Sr₈BiSb₅ (space group I4̄, No. 82) by r²SCAN+rVV10 → number of 6s electrons per bismuth atom in filled states 1.8, occupied Bi 6s band centre relative to EF -9.74 eV, number of 6p electrons per bismuth atom in filled states 4.7, occupied Bi 6p band centre relative to EF -1.00 eV, number of 5s electrons per antimony atom in filled states 1.8, occupied Sb 5s band centre relative to EF -7.96 eV
PdC10N2H10Cl4 (space group C2/m) by r²SCAN+rVV10 → number of 2p electrons per carbon atom in filled states 2.6, barycentre of the filled part of the C 2p band referenced to the valence band edge Ev -5.82 eV, number of 3p electrons per chlorine atom in filled states 5.5, barycentre of the filled part of the Cl 3p band referenced to the valence band edge Ev -2.06 eV
RbMnPuSe₃ (space group P2₁/m, No. 11) by r²SCAN+rVV10 → number of 4p electrons per rubidium atom in filled states 6.0, barycentre of the filled part of the Rb 4p band referenced to the valence band edge Ev -11.33 eV, number of 3d electrons per manganese atom in filled states 5.4, barycentre of the filled part of the Mn 3d band referenced to the valence band edge Ev -3.38 eV, number of 6d electrons per plutonium atom in filled states 2.1, number of 5f electrons per plutonium atom in filled states 5.3
(H3O)2ZrF6 (space group C2/c) by r²SCAN+rVV10 → number of 2p electrons per fluorine atom in filled states 5.6, barycentre of the filled part of the F 2p band referenced to the valence band edge Ev -1.43 eV
Ca₃Ag₇Zn₄ (space group C2/m, No. 12) by DFT (r2SCAN) → number of 4d electrons per silver atom in filled states 9.9, occupied Ag 4d band centre relative to EF -5.09 eV, number of 3d electrons per zinc atom in filled states 10, occupied Zn 3d band centre relative to EF -7.55 eV
La₅Sn₂NTe (space group P4/mmm, No. 123) by r²SCAN+rVV10 → number of 5d electrons per lanthanum atom in filled states 1.9, occupied La 5d band centre relative to EF -2.11 eV, number of 4f electrons per lanthanum atom in filled states 0.2, occupied La 4f band centre relative to EF -1.92 eV, number of 5s electrons per tin atom in filled states 1.4, occupied Sn 5s band centre relative to EF -6.95 eV
MgFeP (space group Pnma, No. 62) by DFT (r2SCAN) → number of 3d electrons per iron atom in filled states 6.9, occupied Fe 3d band centre relative to EF -2.80 eV, number of 3p electrons per phosphorus atom in filled states 4.5, occupied P 3p band centre relative to EF -4.46 eV
TiV₂Re₃ (space group P4/mmm, No. 123) by DFT (r2SCAN) → number of 3d electrons per titanium atom in filled states 2.9, occupied Ti 3d band centre relative to EF -2.14 eV, number of 3d electrons per vanadium atom in filled states 3.9, occupied V 3d band centre relative to EF -2.42 eV, number of 5d electrons per rhenium atom in filled states 6.0, occupied Re 5d band centre relative to EF -2.76 eV
C-type cerium(III) oxide by r²SCAN+U → number of 5d electrons per cerium atom in filled states 1.2, barycentre of the filled part of the Ce 5d band referenced to the valence band edge Ev -4.70 eV, number of 4f electrons per cerium atom in filled states 1.2, barycentre of the filled part of the Ce 4f band referenced to the valence band edge Ev -0.48 eV, number of 2p electrons per oxygen atom in filled states 4.8, barycentre of the filled part of the O 2p band referenced to the valence band edge Ev -4.22 eV
C₁₅H₁₀BF₂N₃O₂ (space group P1̄, No. 2) by r²SCAN+rVV10 → number of 2p electrons per oxygen atom in filled states 4.4, barycentre of the filled part of the O 2p band referenced to the valence band edge Ev -3.88 eV, number of 2p electrons per nitrogen atom in filled states 3.0, barycentre of the filled part of the N 2p band referenced to the valence band edge Ev -6.16 eV, number of 2p electrons per fluorine atom in filled states 5.5, barycentre of the filled part of the F 2p band referenced to the valence band edge Ev -4.70 eV
Sr₂Pt₃Zn₄Ga (space group P4̄m2, No. 115) by DFT (r2SCAN) → number of 5d electrons per platinum atom in filled states 9.4, occupied Pt 5d band centre relative to EF -3.03 eV, number of 3d electrons per zinc atom in filled states 10, occupied Zn 3d band centre relative to EF -7.29 eV, number of 4s electrons per gallium atom in filled states 1.6, occupied Ga 4s band centre relative to EF -6.24 eV
UMo₂O₈ (space group Pban, No. 50) by r²SCAN+U → number of 2p electrons per oxygen atom in filled states 4.7, barycentre of the filled part of the O 2p band referenced to the valence band edge Ev -4.08 eV